DFT results

compound  symmetry  system  theory  result
MoW₃S₄Se₄  Cm  +4.5% shear deformation between [001] and [010]  PBE+D3(BJ)  E_strain 10.29 meV atom⁻¹; shear stress τ 3.927 GPa
NiCoSb₆  C2/m  biaxial ε∥ = -1%, (001) plane  PET-OMat-S (machine-learned potential)  E_strain 2.367 meV atom⁻¹; mean biaxial stress (tension positive) -1.581 GPa